Calculated properties

BiIO6 (space group P312) was studied in r2SCAN+rVV10, where its magnetic moment equals 0.0 μ_B/atom.
Within r²SCAN, PdAuSn2 (space group Pmma) is found to have a magnetic moment of 0.0 μ_B/atom.
Cu2NpSi2 (space group I4/mmm) was studied in r²SCAN (remark: the magnetic order is undecided), where its magnetic moment equals 0.0 μ_B/atom.
Within r2SCAN+rVV10, IrF3 (space group C2/m) is found to have a magnetic moment of 0.0 μ_B/atom.
Within r2SCAN+D4, ZnAl2Sb2I2 (space group P-4m2) is found to have a magnetic moment of 0.0 μ_B/atom.
CuXeI (space group P21/c) was studied in r2SCAN+D4, where its magnetic moment equals 0.0 μ_B/atom.
Ba2DyBiO6 (space group Fm-3m) was studied in r²SCAN (remark: 4f moments left out), where its magnetic moment equals 0.0 μ_B/atom.
Au (space group Fm-3m) was studied in r2SCAN+rVV10, where its magnetic moment equals 0.0 μ_B/atom.
AcAl3Pd2 (space group Cmcm) was studied in r²SCAN, where its magnetic moment equals 0.0 μ_B/atom.
IrSn3Th (space group I4mm) was studied in r2SCAN+rVV10, where its magnetic moment equals 0.0 μ_B/atom.
Within r²SCAN, Co2Si2Th (space group I4/mmm) is found to have a magnetic moment of 0.3 μ_B/atom.
Within r²SCAN, F7Nb3 (space group P-6) is found to have a magnetic moment of 0.0 μ_B/atom.